Simulation summary

rev-vdW-DF2 gives the reaction Ti(N(CH3)2)2* → Ti(N(CH3)2)* + N(CH3)2* on Si/Ti-terminated C54-TiSi2(131) (axes a < b < c) a Ti-N bond length in the transition state (breaking bond) of 3.66 Å, an imaginary frequency of the transition state (magnitude, rigid slab) of 138 cm-1, a Bader charge on the adsorbate in the transition state (net) of -0.07 e and a zero-point energy contribution to the forward activation barrier of -0.01 eV.
rev-vdW-DF2 gives the reaction Ti(N(CH3)2)2CpN* → Ti(N(CH3)2)CpN* + N(CH3)2* on N/Ti-terminated TiN(100) (remark: the saddle has no imaginary mode on a rigid slab; the barrier may be too low, as DFT didn't follow the whole path) a Ti-N bond length in the transition state (breaking bond) of 2.65 Å, a Bader charge on the adsorbate in the transition state (net) of -1.08 e and a zero-point energy contribution to the forward activation barrier of 0.04 eV.